First-principles data

1. Ru(0001)-(2×2) with 0.25 ML of O in hcp sites, surface Ru atom (bonded to O and 9 Ru, and to Cl of the adsorbate; 1.1 Å below the adsorbate-free surface's top heavy atom; one of 2 alike) beside the adsorbed product of the step MoO2Cl2 → MoO2Cl* + Cl*, at a coverage of 0.99/nm²: r2SCAN ΔSCF on r2SCAN+rVV10 geometries (remark: its lab check passed, but had no case like this; the product may have lower forms) Ru 3d5/2 XPS peak position on a Fermi-referenced binding-energy scale calibrated with one measured line 280.08 eV, ΔBE(Ru 3d5/2) vs. the substrate peak 0.09 eV, Ru 3d5/2 initial-state shift vs. the substrate line 0.16 eV, screening component of the substrate-referenced ruthenium 3d5/2 binding-energy shift -0.07 eV